Calculated properties

1. BiSeCl (space group Pnma), neutral Cl vacancy, 24-atom cell: GGA-PBEsol (remark: doubtful) total spin magnetic moment of the cell 0.315 μ_B, maximum atom-resolved spin moment 0.042 μ_B
2. magnesium hafnate (MgHfO₃) (space group R3c): GGA-PBE ΔH_f -3.22 eV atom⁻¹
3. barium strontium titanium oxide (Ba₂SrTi₃O₉) (space group P3̄m1): SevenNet-0 (machine-learned potential) modulus of rigidity (Hill average) 97.85 GPa, VRH-averaged elastic modulus E 244.2 GPa, frequency of the highest optical mode at Γ in the computed cell 730.8 cm^-1, Poisson's ratio (Hill) 0.248, polycrystalline longitudinal elastic wave velocity v_l 7.223 km/s, isotropic aggregate V_S 4.181 km/s
4. HgTe (space group P3221), (10-10) surface, 6.9 Å film: GGA-PBE calculated band-gap energy 0.70 eV; vs experimental value: bulk HgTe (zincblende, F-43m): band gap 0.0 eV (298 K, zero-gap, direct)